First-principles data

CuAu-ordered GaAlN$_2$, at 12 GPa / WC / volume: 10.4 Å³/atom